Calculated properties

formula; space group; case; method; remark; result
methylated amorphous SiO2 (a model of SiOCH), with 2.8 Si-CH3 and 1.4 OH per nm²; -; reaction OH* + Si(OH)(OtBu)3 → C12H27O4Si* + H2O (Si(OH)(OtBu)3 = tris(tert-butoxy)(hydroxy)silane), 1.45 nm² cell; r²SCAN+rVV10; "not checked against measurements; one patch of a glass that a learned potential made; the slab may have a lower form"; "energy change of reaction from isolated reactants to adsorbed products -0.90 eV; reaction energy from the separated reactants to the separated products -0.56 eV; overall reaction energy, separated reactants to separated products (annealed surface) -0.67 eV; reaction energy for desorption of the gaseous product 0.34 eV"
Rb–Sr pair (neutral atoms, isolated); -; zero of energy at infinitely separated atoms, lowest electronic state obtained; scalar-relativistic MP2; not checked against measurements; "two-body interaction energy at 0.3 Å separation 8922.3 eV; two-body interaction energy at 0.35 Å separation 5992.4 eV; two-body interaction energy at 0.4 Å separation 4166.6 eV; two-body interaction energy at 0.5 Å separation 2238.4 eV; two-body interaction energy at 0.6 Å separation 1203.2 eV; two-body interaction energy at 0.7 Å separation 708.2 eV"
substitutional vanadium on an tantalum site in a-Ta4N5; -; avg. over sites; PBEsol on r²SCAN geometries; "not checked against measurements; a learned potential made the glass; sites were chosen for an easy hop of the host's atom"; E_m into a neighbouring V_Ta 0.76 eV
OH⁻-induced splitting of Ge(OH)3-SnH3 (GeSn model cluster) at its Ge–Sn bond under aqueous conditions; -; 3 additional explicit water molecules, 1 M etchant, associative mechanism; PBE0-D3(BJ)/SMD//B3LYP-D4; this method missed its lab check; ΔG(separated reactants → product complex) at 25 °C 23.5 kJ/mol
vapor-phase exchange reaction of HfF4 with SiH3N(CH3)2 yielding Hf(N(CH3)2)F3 and SiH3F; -; -; collision-limit rate theory on ωB97M-V//ωB97X-D3(BJ); "not checked against measurements; no saddle was found, and the real rate may be far lower; a second search found a slower path, over a saddle"; "decadic logarithm of an upper limit on the reaction rate constant in cm³ per molecule per second at 100 °C in the high-pressure limit -12.8; decadic logarithm of an upper limit on the reaction rate constant in cm³ per molecule per second at 200 °C in the high-pressure limit -12.0; decadic logarithm of an upper limit on the reaction rate constant in cm³ per molecule per second at 300 °C in the high-pressure limit -11.6; decadic logarithm of an upper limit on the reaction rate constant in cm³ per molecule per second at 400 °C in the high-pressure limit -11.2"
180° polarization domain wall on the (010) plane of orthorhombic Hf0.5Zr0.5O2 (space group No. 29, Pca2_1); -; with the tetragonal pattern reversed and the polar layers in register, which is locally Pbca, cations ordered in planes that alternate along c, at -3% biaxial strain across the polar axis; r²SCAN; not checked against measurements; "domain wall energy per unit area -81.8 mJ/m²; E_b for whole-wall migration by one step, oxygen staying within its cation tetrahedron 412.8 mJ/m²; ΔP across the wall (O staying in its cation tetrahedron) 124.7 μC cm⁻²"
gaseous PtCl4⁻; -; anion of: platinum tetrachloride; ωB97M-V//ωB97X-D3(BJ); -; GS spin multiplicity 2
layered hexagonal (held flat) Zn0.67Mg0.33O with Be on 16.7% of the cation sites; -; stress-free, one quasi-random Zn24Mg16Be8O48 cell; r²SCAN+rVV10; -; "V/N_cation 20.90 Å³; c/a ratio 1.344"
the gas-phase silylation ScCl3 + Si2H6 → Sc(SiH3)Cl2 + SiH3Cl; -; -; r²SCAN-D4//ωB97X-D3(BJ); not checked against measurements; reaction enthalpy ΔH_r (298 K) 140.6 kJ/mol
bond scission of adsorbed CHCHCHCHC that gives CCHCHCHC* and H* on rhodium (111); -; -; harmonic transition-state theory on RPBE//rev-vdW-DF2; -; "decadic logarithm of the forward rate coefficient in s⁻¹ at 200 °C 10.8; decadic logarithm of the forward rate coefficient in s⁻¹ at 300 °C 11.3; decadic logarithm of the forward rate coefficient in s⁻¹ at 400 °C 11.7; log10(k_rev/s⁻¹) at 300 °C, per site at unit coverages 7.4"
underdense amorphous InGaZnO4 of density 5.24 g/cm³; -; "In atom (bonded to 5 O; 3.59 Å from the defect) at interstitial H (charge -1; as a hydroxyl; nearest metals Zn at 2.3 Å, Zn at 2.6 Å, In at 2.9 Å, In at 3.0 Å and In at 3.3 Å)"; LAK on r²SCAN geometries; "such values missed their lab check, which had only other elements; a learned potential made the glass; metals trap two of the electrons, and in HSE06 such forms are almost never as stable as charge +1"; quadrupole coupling constant C_Q of ¹¹⁵In -267 MHz
gaseous NiHCl; -; name: chlorohydridonickel; ωB97M-V//ωB97X-D3(BJ); -; "proportion of Ni 3d character in the extra electron's orbital in the optimised anion structure 65 %; proportion of Ni 4s character in the extra electron's orbital in the optimised anion structure 32 %; excess-electron orbital RMS radius (optimised anion) 1.3 Å"
beta-Si3N4; P63/m; interstitial O atom paired with an Al substitutional on Si, charge +1, spin 1, about C1 symmetry, nucleus: O with 1 N at 1.45 Å and 1 Al at 1.92 Å, part of the defect, 3.63 Å from the atom with the most spin; DD-PBE0 on HSE06 geometries; -; "isotropic ¹⁷O hyperfine constant A_iso -17.7 MHz; electron–nuclear dipolar coupling constant T for ¹⁷O (A∥ = A_iso + 2T) -36.2 MHz; Voronoi spin population of the atom 0.413 electrons"
sp²-bonded a-BN; -; one He atom, at the bottleneck of one simulation cell, within a ring of 7 B and 7 N, centered 2.01 Å from the nearest atom of the unperturbed glass, shortest contact He···N 2.16 Å; PBE0-D3(BJ) on r²SCAN+rVV10 geometries; "not checked against measurements; the glass is a bond-switching model"; "permeation activation energy E_P (maximum along the most favorable pathway through the glass, measured from the free gas) 1.01 eV; energy barrier for diffusion along the easiest path through the glass (highest point minus lowest-energy site) 1.07 eV"
H2F3⁻-induced splitting of SiH2(GeH3)-GeH3 (SiGe model cluster) at its Si–Ge bond under aqueous conditions; -; 3 additional explicit water molecules, 1 M etchant, associative mechanism; PBE0-D3(BJ)/SMD//B3LYP-D4; "this method missed its lab check; the change with temperature is unreliable; ωB97M-V's barriers for Ge and SiGe are far above those from measured etch rates"; log10 of the Eyring rate constant per bond (s⁻¹) at 80 °C and 1 M etchant -3.0
the gas-phase dissociative electron attachment e⁻ + TeBr3 → TeBr2 + Br⁻; -; -; PBE0-D3(BJ)//ωB97X-D3(BJ); not checked against measurements; thermochemical threshold E_th(0 K) -1.96 eV
HfO2:Gd,Ti (P21/c monoclinic), Gd on 12.5% and Ti on 6.25% of cation sites, compensating vacancies on 3.12% of O sites; -; 0 GPa, Hf26Gd4Ti2O62 quasirandom supercell, single configuration; HSE06 on r²SCAN+rVV10 geometries; "not checked against measurements; 4f levels left out"; calculated electronic band gap (counting any defect levels) 4.54 eV
non-crystalline In–Ga–Zn oxide with [In]:[Ga]:[Zn] = 2:3:1; -; "O atom (bonded to 2 In and 2 Zn; 3.80 Å from the defect) at an O vacancy (charge +2; the missing O was bonded to 2 In, 1 Ga and 1 Zn; nearest metals Ga at 1.7 Å, Zn at 2.1 Å, In at 2.4 Å, In at 2.5 Å and In at 3.5 Å)"; r²SCAN; "such values missed their lab check; a learned potential made the glass; includes a lasting rearrangement of the glass"; "¹⁷O quadrupolar coupling constant C_Q -1.80 MHz; asymmetry η_Q of the quadrupole coupling tensor 0.41"
Hg–Tl pair (neutral atoms, isolated); -; lowest electronic state found, unrestricted calculation; scalar-relativistic LDA; unlike r2SCAN's; net number of unpaired spins at a separation of 1.5 Å 1
clean Ru(0001) surface; -; "reaction HfCl4 → HfCl3* + Cl* at a full inhibitor layer of C6H6 (bound by C6H6 → C6H6*; 2.5 per nm²), surface cell area 1.57 nm²"; r²SCAN+rVV10; "not checked against measurements; the inhibitors move aside, over an unknown barrier"; "E_TS relative to the separated reactants 0.06 eV; activation barrier from the adsorbed state 0.64 eV; change in transition-state energy due to the inhibitor (inhibited − uninhibited, most favorable site on each) 2.88 eV; energy change of reaction from isolated reactants to adsorbed products -0.47 eV"
the transition state of the gas-phase ligand exchange Ir(CH2CHCH2)(CO)3 + Al(CH3)3 → Ir(CH3)(CO)3 + Al(CH2CHCH2)(CH3)2; -; singlet path; ωB97X-D3(BJ); -; "d(Ir–C) of the breaking bond 2.23 Å; breaking-bond Ir-C MBO 0.70; d(Al–C) of the breaking bond 2.20 Å; breaking-bond Al-C MBO 0.54; r(Ir–C) for the bond being formed 2.25 Å; MBO(Ir···C) for the bond being formed 0.54"
CH3NHCH2 adsorbed on the Mo(110) surface; -; -; rev-vdW-DF2; -; "total net Bader charge summed over the adsorbate atoms -0.42 e; ΔΦ_ads at an area of 1.12 nm² per adsorbate -0.80 eV; highest adsorbate normal-mode frequency (harmonic approximation) 3334 cm-1"
reaction Ir(MeCp)(chd)* → Ir(cyclo[C(CH2)CHCHCHCH])(chd)* + H* on Ir(111) precovered with 3.7 NH per nm²; -; 1.61 nm² cell, chd: 1,3-cyclohexadiene; harmonic transition-state theory on rev-vdW-DF2; "this method missed its lab check on clean surfaces' barriers; the search may have missed a lower arrangement of the layer; may be too fast, as any rise to the separated fragments isn't counted"; "decadic logarithm of the forward rate coefficient in s⁻¹ at 200 °C 2.2; decadic logarithm of the forward rate coefficient in s⁻¹ at 300 °C 4.0; decadic logarithm of the forward rate coefficient in s⁻¹ at 400 °C 5.3"
gas-phase dissociation MgH(OEt) → Mg(OEt) + H; -; -; CCSD(T)//ωB97X-D3(BJ); not checked against measurements; dissociation energy at 0 K 2.97 eV
Si-O acid hydrolysis step in PSG wet etching by aqueous H3O⁺ (cluster model SiF3-OPO(OH)2); -; 3 additional explicit water molecules, 1 M etchant, associative mechanism; LC-ωPBE-D3(BJ)/SMD//B3LYP-D4; "this method missed its lab check; probably too high, as the hydronium must stay beside the bond"; "Gibbs free energy of activation ΔG‡ at 25 °C for the greatest climb from the reactants or any previously reached minimum (whether or not on the path) 36.2 kJ/mol; log10 of the Eyring rate constant per bond (s⁻¹) at 25 °C and 1 M etchant 6.5"
yttrium aluminum garnet (Y3Al5O12); -; Ge substitutional on Al, Wyckoff position 24d, coordinated by 4 O at an average distance of 1.77 Å; DD-RSH-CAM; "the host's gap may be too wide; this method missed its lab check"; "(1+/1−) charge transition level above the VBM 6.76 eV; (1+/1−) charge transition level below the CBM 1.33 eV"
the aqueous cleavage of the Si-Si bond of SiH2(SiH3)-SiH3 (a cluster model of silicon) by water (helped by HF); -; 3 further explicit waters, etchant at 1 mol/L, direct path with no adduct; DLPNO-CCSD(T)/CBS//B3LYP-D4 plus ωB97M-V/SMD solvation; this method missed its lab check; "overall free-energy barrier ΔG‡ (25 °C, largest climb from the reactants or any earlier minimum) 155.4 kJ/mol; log10 of the Eyring rate constant per bond (s⁻¹) at 25 °C and 1 M etchant -14.4"
TiN(100) (clean surface); -; "reaction [C4H7O]* + Mo(cht)(CO)3 → [C4H7O]Mo(cht)(CO)2* + CO (Mo(cht)(CO)3 = tricarbonyl(cycloheptatriene)molybdenum) at a full inhibitor layer of butanal (bound by butanal → C4H7O* + ½ H2; 5.6 per nm²), surface cell area 1.78 nm²"; r²SCAN+rVV10; a spectator ligand has slipped on or left its metal; "Mo–O distance between the reacting atoms in the transition state 2.73 Å; Mo–C distance between the reacting atoms in the transition state 3.74 Å"
Pt; Fm-3m; free-standing 0.64 nm diameter [110] nanowire, 6 atoms per repeat, 300 K, current along the wire; GGA-PBEsol; not checked against measurements; "G_ball (ΔE_F = -0.2 eV) 6.88 G₀; G_ball (ΔE_F = -0.1 eV) 7.14 G₀; G_ball (ΔE_F = +0.1 eV) 6.78 G₀; G_ball (ΔE_F = +0.2 eV) 6.53 G₀"
Mg-Hf co-doped wurtzite GaN with 25% Mg and 25% Hf on the cation sites; -; 0 GPa, Ga24Mg12Hf12N48 quasirandom supercell, single configuration; GGA-PBEsol; not checked against measurements; longitudinal acoustic velocity along c (open circuit) 5.66 km s⁻¹
O–Rb pair (neutral atoms, isolated); -; energies in the center-of-mass system, classical scattering by the repulsive branch of the lowest state identified; scalar-relativistic r²SCAN; not checked against measurements; "momentum-transport cross section for collisions at 100 eV 2.62 Å²; momentum-transport cross section for collisions at 300 eV 1.59 Å²; momentum-transport cross section for collisions at 1000 eV 0.756 Å²; momentum-transport cross section for collisions at 3000 eV 0.335 Å²"
amorphous Ni55W45 with one Ni atom replaced by Cu; -; avg. over sites; PBEsol on r²SCAN geometries; "not checked against measurements; a learned potential made the glass; only 1 site gave a value; sites were chosen for an easy hop of the host's atom"; "defect-pair binding energy with a neighbouring V_Ni (positive: attractive, negative: repulsive) -0.15 eV; E_m into a neighbouring V_Ni 1.85 eV"